DFT results

formula  symmetry  case  theory  remark  result
SrGaTaO5  C2/c, monoclinic  -  mBJ  -  hole conductivity effective mass (directional harmonic mean) 3.629 m0
1T-ZrTe2  P-3m1  Mg substituting for Zr, 1 in 9  DFT (r2SCAN)  doubtful  density of states within about 0.4 eV of the Fermi energy 0.263 states/eV per atom
CaNiGa6  P4/mmm, tetragonal  -  DFT (LDA)  -  density of states within about 0.4 eV of the Fermi energy 0.278 states/eV per atom
LaCoN3 (010) surface  C2/m, monoclinic  thickness t = 4.0 Å  DFT (PBEsol)  -  theoretical min. direct gap 0.469 eV
Pt8Sn (001) surface  I4/mmm, tetragonal  thickness t = 7.9 Å  PET-MAD-S 1.6 (machine-learned potential)  -  γ_surf 1.84 J/m2
PtInF6  C2/m, monoclinic  -  r2SCAN+D3(BJ)  -  volume 14.0 A^3/atom
In3AlAs4  Pm, monoclinic  Cd substitutional on Al (CdAl) (site 1 of 2), substituted fraction x = 1/4  hybrid DFT (HSE06)  -  theoretical E_gap (HOMO-LUMO) 0.000 eV
Zr2SSe3  -  sheet  DFT (r2SCAN)  -  electron affinity 5.16 eV